DFT results

MnP-type iron monophosphide [Pnma], (010)-plane biaxial strain: -3% by GGA-PBE -> longest distance from P to its first shell of neighbours 2.580 Å, strain normal to the (010) plane 3.190 %
ordered ZnSe$_{0.5}$Te$_{0.5}$ [P3m1], (11$\bar{2}$0)-plane biaxial strain: -1.5% by HSE -> calculated smallest direct gap 1.246 eV; vs expt.: unstrained ZnSe0.5Te0.5 (alloy, F-43m): band gap 2.12 eV
Ba$_2$TiSnO$_6$ [Fm$\bar{3}$m] by LDA (VWN) -> calculated band gap 2.95 eV
AuLiGa [F$\bar{4}$3m], at the lattice parameters of AuZnGa by GGA-PBEsol -> mean distance to the nearest neighbour 2.606 Å, mean distance from the Li site to its 4 nearest neighbours 2.606 Å
Sr10Ge3Si3 [F222], +3% biaxial strain in the (100) plane by GGA-PBEsol -> lattice constant a 11.17 Å, lattice constant b 11.67 Å, lattice constant c 16.15 Å, density 3.720 g/cm³, mean distance to the nearest neighbour 3.104 Å, shortest distance from Sr to its first shell of neighbours 3.225 Å
Ga3P2As [P3m1], at 8 GPa by GGA-PBEsol -> lattice constant a 3.789 Å, lattice constant c 9.282 Å, density 4.979 g/cm³, mean distance to the nearest neighbour 2.304 Å, shortest distance from Ga to its first shell of neighbours 2.288 Å, longest distance from Ga to its first shell of neighbours 2.375 Å
Fe5Co3Ni2 [Cmmm] by GGA-PBEsol -> longest distance from Co to its first shell of neighbours 2.550 Å
Pt$_3$S$_4$Se$_2$ [P$\bar{3}$m1], (0001)-plane biaxial strain: -1.5% by HSEsol (remark: doubtful: it includes the strain energy of another functional's geometry) -> energy relative to the unstrained cell -15.56 meV/atom
Pt$_2$ZnCoO$_4$ [P2/m], (100)-plane biaxial strain: -3% by PET-MAD-S 1.6 (machine-learned potential) -> volume 10.3 Å³ per atom
Mo4S5Se3 [P3m1], -1% biaxial strain in the (0001) plane by PBE+D3(BJ) -> lattice constant a 3.163 Å, lattice constant c 24.75 Å, density 6.047 g/cm³, mean distance to the nearest neighbour 2.436 Å, shortest distance from Mo to its first shell of neighbours 2.394 Å, longest distance from Mo to its first shell of neighbours 2.514 Å
WS$_2$ (tungsten disulfide) [P6$_3$/mmc], (0001)-plane biaxial strain: +1.2% by PBE+D3(BJ) -> energy relative to the unstrained cell 4.358 meV/atom, mean in-plane stress, positive in tension 3.486 GPa
Pb$_2$MoO$_5$ (dilead molybdate) [C2/m], +1% axial strain in the [010] direction by r²SCAN (remark: doubtful) -> electron effective mass 1.08 electron masses